Calculated properties

Compound  Space group  Method  Elastic Debye temperature [K]
Fe2Pd5Pt  I4/mmm  DFT-LDA  368.1
orthorhombic Co₅RuTa₂  Cmmm  r²SCAN  482.5
monoclinic Ga₃Cd₂ZnV  C2/m  r²SCAN  332.6
monoclinic Ta₂Zr₄C₅  C2/m  r²SCAN  586.4
monoclinic PtIrBaS₄O₂  C2  SevenNet-0 (machine-learned potential)  126.6
tetragonal NbYb₂AsO₈  I-4m2  HSE  409.8
rhombohedral Bi₃In₄SbO₈  R-3m  SevenNet-0 (machine-learned potential)  222.2
rhombohedral La₂AsBi  R-3m  GGA-PBEsol  222.7
NiRu7Si12  C222  MACE-MPA-0 (machine-learned potential)  533.6
orthorhombic Zn₄MgO₅  Immm  GGA-PBEsol  546.1
Sc6P2As3Sb  C2/m  r²SCAN  426.9
orthorhombic AlGaIn₃Sb₅  Imm2  MACE-MPA-0+D3(BJ) (machine-learned potential)  201.0
monoclinic CdRb₂SbH  P2₁/m  GGA-PBEsol  148.7
monoclinic Mg₂CdS₂Se  Cm  r²SCAN  267.4
hexagonal Ga₄Pt₆CaSr  P6/mmm  GGA-PBEsol  309.2
orthorhombic Ni₄Co₂PdPt₅  Imm2  PET-OMat-S (machine-learned potential)  343.3